HSE06@PBE gives NaAsSeTe (P3m1) a computed smallest direct gap of 0.924 eV.